When the point defect Na(Ga) in Na₈Ga₂O₇ (space group P2₁/c) (site 4e at 0.19 0.72 0.15) is calculated with r2SCAN with HSE06 band edges (remark: further charges may be stable), the unpaired electrons (charge 0) is 0.00, the unpaired electrons (charge -1) is 1 and the unpaired electrons (charge -2) is 0.00.
When a (10-11)-oriented surface of YCo₁₂B₆ (space group R-3m) (outermost layer Y, subsurface 2 Co and, on the other side, outermost layer 2 Co, subsurface Co) is calculated with r2SCAN, the mean surface energy is 2.55 J/m² and the mean tensile surface stress averaged over directions is 1.6 N/m.
When the point defect Snᵢ in α-PbO2-type SnO₂ (space group Pbcn) (in the growth that favours it most) is calculated with r2SCAN with HSE06 band edges (remark: further charges may be stable), the formation energy with Fermi level at valence band top (charge +4) is -6.72 eV.
We ran HSE06 on the (101) surface of Sr4As2O (space group I4/mmm) (ending in Sr over As, from the bulk band edges) and found that its electron affinity is 1.02 eV.
When F on S's site next to W on Mo's site in 2H-MoS2 (space group P63/mmc) is calculated with r2SCAN, the lowest energy found relative to the nearest pair (charge +1, 3.98 Å apart) is -0.07 eV, the lowest energy found relative to the nearest pair (charge +1, 4.61 Å apart) is -0.06 eV and the lowest energy found relative to the nearest pair (charge +1, 5.08 Å apart) is -0.05 eV.
We ran HSE06 on the (100) surface of MgZn2S3 (space group Cmc21) (ending in ZnS over MgS, from the bulk band edges) and found that its ionization potential is 7.09 eV.
When a (10-11)-oriented surface of YF₃ (space group P-3c1) (outermost layer F, subsurface a half-occupied layer of F, a half-occupied layer of F and Y, from the bulk band edges) is calculated with r2SCAN, the ionization potential is 9.51 eV.
We ran r2SCAN with HSE06 band edges on the point defect Vac(Be) in BeCN₂ (space group I-42d) and found that its transition level above valence band (-1/-2) is 2.39 eV and its transition level below conduction band (-1/-2) is 3.41 eV.